{"compound": "TiCrAs", "space_group": "P-62m", "system": "partner: GaN(10-10)", "method": "a learned potential, on a structure that it relaxed and DFT didn't", "adhesion energy per unit area on GaN(10−10) from a machine-learned interatomic potential (geometry optimized with the same potential, not DFT) [J/m^2]": 1.95, "ratio of work of adhesion to work of cohesion for the interface with GaN(10−10) (relaxed and evaluated with a machine-learning interatomic potential, without DFT relaxation)": 0.42, "GaN(10−10) interface energy from a machine-learned interatomic potential (geometry optimised with that potential, not with DFT) [J/m^2]": 2.45}